{"formula": "Al3In", "sg": "I4/mmm", "xc": "PBE", "average DOS within approximately ±0.2 eV of the Fermi level [states/eV per atom]": 0.418, "mean Fermi velocity ⟨v_F⟩ [10⁵ m/s]": 14.26}
{"formula": "WRuO5", "sg": "Amm2, no. 38", "case": "(010) surface, d_slab = 7.8 Å", "xc": "LDA", "average DOS within approximately ±0.2 eV of the Fermi level [states/eV per atom]": 0.213}
{"formula": "NiPdSi4", "sg": "R-3m, no. 166", "case": "(11-20) surface, d_slab = 5.9 Å", "xc": "PBEsol", "average DOS within approximately ±0.2 eV of the Fermi level [states/eV per atom]": 0.467}
{"formula": "Ni2GeSi", "sg": "Pmc21, no. 26", "xc": "PBE", "average DOS within approximately ±0.2 eV of the Fermi level [states/eV per atom]": 0.284}
{"formula": "L10 FeNi", "sg": "P4/mmm, no. 123", "case": "(101) surface, d_slab = 12.3 Å", "xc": "PBEsol", "average DOS within approximately ±0.2 eV of the Fermi level [states/eV per atom]": 0.824, "spin polarisation in the vicinity of the Fermi level [%]": -58.12, "largest single-site spin moment (m_max) [μ_B]": 2.879}
{"formula": "3R-NbSe2", "sg": "R3m", "case": "sheet, 4 layers", "xc": "LDA", "average DOS within approximately ±0.2 eV of the Fermi level [states/eV per atom]": 0.886}
{"formula": "Heusler Co2MnSi", "sg": "Fm-3m", "case": "(110) surface, 3.9 Å film", "xc": "PBE", "average DOS within approximately ±0.2 eV of the Fermi level [states/eV per atom]": 0.872, "spin polarisation in the vicinity of the Fermi level [%]": 6.79, "largest single-site spin moment (m_max) [μ_B]": 3.293}
{"formula": "ReMoWS6", "sg": "Cm, no. 8", "xc": "optB88-vdW", "average DOS within approximately ±0.2 eV of the Fermi level [states/eV per atom]": 0.439}
{"formula": "TaTiSi4", "sg": "Pmma, no. 51", "case": "(100) surface, d_slab = 7.1 Å", "xc": "LDA", "average DOS within approximately ±0.2 eV of the Fermi level [states/eV per atom]": 0.427}
{"formula": "HfTi3N4", "sg": "C2/m", "xc": "PBEsol", "average DOS within approximately ±0.2 eV of the Fermi level [states/eV per atom]": 0.399}
{"formula": "TiHfS2Se2", "sg": "Pm, no. 6", "xc": "PBE+D3(BJ)", "remark": "doubtful", "average DOS within approximately ±0.2 eV of the Fermi level [states/eV per atom]": 0.127}
{"formula": "Y2C2IBr", "sg": "Cm, no. 8", "case": "nanosheet, layer number N = 1", "xc": "LDA", "average DOS within approximately ±0.2 eV of the Fermi level [states/eV per atom]": 0.280}
{"formula": "Cu3Co2", "sg": "Immm, no. 71", "case": "(001) surface, d_slab = 6.1 Å", "xc": "PBEsol", "average DOS within approximately ±0.2 eV of the Fermi level [states/eV per atom]": 0.862, "spin polarisation in the vicinity of the Fermi level [%]": -61.10, "largest single-site spin moment (m_max) [μ_B]": 1.674}
{"formula": "RuB2", "sg": "Pmmn", "case": "(100) surface, 7.1 Å film", "xc": "PBEsol", "average DOS within approximately ±0.2 eV of the Fermi level [states/eV per atom]": 0.291}
{"formula": "WC-type tungsten mononitride", "xc": "LDA", "average DOS within approximately ±0.2 eV of the Fermi level [states/eV per atom]": 0.476, "mean Fermi velocity ⟨v_F⟩ [10⁵ m/s]": 7.455}
{"formula": "dhcp cobalt", "case": "(0001) surface, d_slab = 6.1 Å", "xc": "PBE", "average DOS within approximately ±0.2 eV of the Fermi level [states/eV per atom]": 1.199, "spin polarisation in the vicinity of the Fermi level [%]": -74.65, "largest single-site spin moment (m_max) [μ_B]": 1.740}
{"formula": "TaNb2CN2", "sg": "Immm", "case": "(001) surface, 14.2 Å film", "xc": "PBE", "remark": "doubtful", "average DOS within approximately ±0.2 eV of the Fermi level [states/eV per atom]": 0.442}
{"formula": "Sr", "sg": "Im-3m", "case": "(311) surface, 8.0 Å film", "xc": "PBEsol", "average DOS within approximately ±0.2 eV of the Fermi level [states/eV per atom]": 1.489}
{"formula": "AlRu2Nb", "sg": "P4/mmm, no. 123", "case": "(110) surface, d_slab = 8.8 Å", "xc": "PW91", "remark": "doubtful", "average DOS within approximately ±0.2 eV of the Fermi level [states/eV per atom]": 0.571}
{"formula": "VScSi4", "sg": "F222, no. 22", "xc": "r2SCAN", "average DOS within approximately ±0.2 eV of the Fermi level [states/eV per atom]": 0.394}
{"formula": "CuSn", "case": "(10-10) slab, thickness of about 7 Å, with substitution of the outermost Sn by Al", "xc": "PBEsol", "average DOS within approximately ±0.2 eV of the Fermi level [states/eV per atom]": 0.438}
{"formula": "WTa", "sg": "Cmmm, no. 65", "case": "(100) surface, d_slab = 9.6 Å", "xc": "LDA", "average DOS within approximately ±0.2 eV of the Fermi level [states/eV per atom]": 1.185}
{"formula": "ZrSeTe", "sg": "P3m1, no. 156", "case": "nanosheet, 2-layer", "xc": "LDA", "average DOS within approximately ±0.2 eV of the Fermi level [states/eV per atom]": 0.254}
{"formula": "fcc platinum", "case": "(110) surface, d_slab = 5.6 Å", "xc": "PBEsol", "average DOS within approximately ±0.2 eV of the Fermi level [states/eV per atom]": 1.954}